Computed values

[r²SCAN+rVV10] Ru(0001) surface with a 1/4 ML p(2×2) oxygen adlayer in hcp hollow sites, surface O atom (bonded to 3 Ru, and to Mo of the adsorbate; 0.2 Å above the adsorbate-free surface's top heavy atom) beside reacted Mo(C6H6)2 (split into C6H6Mo (on O and Ru) and C6H6 (with no bond to the surface)), coverage 0.99 per nm² (remark: other products may be lower): shortest bond length O-Ru = 2.06 Å, longest bond length O-Ru = 2.15 Å, bond length O-Mo (to the adsorbate) = 2.08 Å